Formula & Symmetry & Method & L* value & Color coordinate a* & CIELAB b* & Metric chroma C*$_{ab}$ \\
\hline
Sc3Zr2Al & Cmmm & r²SCAN & 80 & 2 & 4 & 5 \\
NiZnAl4 & I41/amd & r²SCAN & 70 & -3 & -22 & 23 \\
tetragonal NbPd$_{12}$Sn$_{3}$ & P4/mmm & r²SCAN & 85 & -1 & 5 & 5 \\
tetragonal Fe$_{7}$Zn & I4/mmm & r²SCAN & 77 & 2 & 2 & 3 \\